Within HSE06, AlGaSiO5 [Cmc2_1, orthorhombic] is found to have a theoretical band-gap energy of 6.1 eV.

Within OFR2, L12 MnNi3 [Pm-3m, cubic] is found to have a theoretical band-gap energy of 0.0 eV. Experiment gives it a band gap of 0 eV (ordered fcc, metallic, no gap).

The (11-20) surface of CoAuSn6 [R-3] (12.6 Å film) was studied in r2SCAN, where its theoretical band-gap energy equals 0.0 eV.

ordered MgS0.5Se0.25Te0.25 [P4mm, tetragonal] was studied in HSE06, where its theoretical band-gap energy equals 1.8 eV.

Within r2SCAN+D3(BJ), ordered Sn0.75Ge0.25P [C2/m, monoclinic] is found to have a theoretical band-gap energy of 0.0 eV.

Within optB86b-vdW, a (11-20) slab of Ti2Ni3Cu [P-3m1, trigonal] (4.1 Å thick layer) is found to have a theoretical band-gap energy of 0.0 eV.

Within HSE06, a (110) slab of ZrTi2V2N5 [I4/mmm, tetragonal] (8.5 Å thick layer) is found to have a theoretical band-gap energy of 0.0 eV.

Within r2SCAN, LaMn6Sn4Ge2 [P6/mmm, hexagonal] is found to have a theoretical band-gap energy of 0.0 eV.

Sr2Ca6SiGe3 [Pm] was studied in LDA, where its theoretical band-gap energy equals 0.4 eV.

Within HSE12s, KGdTe4 [P4/nbm] is found to have a theoretical band-gap energy of 0.5 eV.

Within HSE06, a (11-20) slab of Pd2CuAl3 [P-3m1, trigonal] (8.5 Å thick layer) is found to have a theoretical band-gap energy of 0.0 eV.

Within HSEsol, a (101) slab of Fe5Co4Ni [P4/m, tetragonal] (10.3 Å thick layer) is found to have a theoretical band-gap energy of 0.0 eV.

Within PBEsol, a (010) slab of HfZr3Nb [P-1, triclinic] (14.0 Å thick layer) is found to have a theoretical band-gap energy of 0.0 eV.

Rb2Ag2HfTe4 [C222, orthorhombic] was studied in HSE06, where its theoretical band-gap energy equals 2.2 eV.

Ba2TiSnO6 [Fm-3m] was studied in DD-RSH-CAM (remark: doubtful: the step to a band edge, which was taken from another method's bands, may not hold here), where its theoretical band-gap energy equals 6.2 eV.

Within HSE06, the (101) surface of Ba3Sr4 [I4/mmm] (9.5 Å film) is found to have a theoretical band-gap energy of 0.0 eV.

Within r2SCAN, the (11-20) surface of Pt3Cu4Al [R3m] (5.4 Å film) is found to have a theoretical band-gap energy of 0.0 eV.

Within PBEsol, Sc3Fe2Cu [P4/mmm] is found to have a theoretical band-gap energy of 0.0 eV.

Within DD-PBE0, TlSeO2F [P2_1/m, monoclinic] is found to have a theoretical band-gap energy of 5.7 eV.

ordered Sr0.5Ca0.5Al2Po4 [P422, tetragonal] was studied in RS-DDH, where its theoretical band-gap energy equals 1.3 eV.

Within HSE06, a (001) slab of Ti5Ru6Al [Immm, orthorhombic] (6.4 Å thick layer) is found to have a theoretical band-gap energy of 0.0 eV.

A nanosheet of TeSe2 [C2, monoclinic] (5-layer) was studied in LDA, where its theoretical band-gap energy equals 1.0 eV.

Within r2SCAN+D3(BJ)-ATM, a (11-20) slab of BeZn4S5 [R3m, rhombohedral] (5.6 Å thick layer) is found to have a theoretical band-gap energy of 3.0 eV.

Zr4Nb2Fe3Zn3 [C2/m, monoclinic] was studied in PBEsol, where its theoretical band-gap energy equals 0.0 eV.

A (001) slab of ZrTa5Ru6 [P2/m, monoclinic] (6.8 Å thick layer) was studied in HISS, where its theoretical band-gap energy equals 0.0 eV.

ordered Hf0.75Ti0.25S0.75Se1.25 [Pm, monoclinic] was studied in HSE06+D3(BJ), where its theoretical band-gap energy equals 0.9 eV.

A (0001) slab of Ta3S4 [P6_3/m, hexagonal] (6.6 Å thick layer) was studied in PBEsol, where its theoretical band-gap energy equals 0.0 eV.

A (110) slab of YHOSe [P2_1/m, monoclinic] (12.5 Å thick layer) was studied in PBEsol, where its theoretical band-gap energy equals 1.9 eV.

A (100) slab of NaMg2InSe4 [I-42m, tetragonal] (6.2 Å thick layer) was studied in r2SCAN, where its theoretical band-gap energy equals 1.9 eV.

Fe5As [Cmmm, orthorhombic] was studied in HSE12s, where its theoretical band-gap energy equals 0.0 eV.

A (010) slab of Ba2MgAl2As4 [C2/m, monoclinic] (8.1 Å thick layer) was studied in r2SCAN+rVV10, where its theoretical band-gap energy equals 0.4 eV.

Within r2SCAN, a (11-20) slab of TiPt2Al4 [R-3m, rhombohedral] (10.7 Å thick layer) (remark: doubtful) is found to have a theoretical band-gap energy of 0.0 eV.